Simulation summary

Compound; Symmetry; Method; Cell volume per atom [Å^3/atom]
Ag2VI3O11; Pbca; r²SCAN+rVV10; 13.8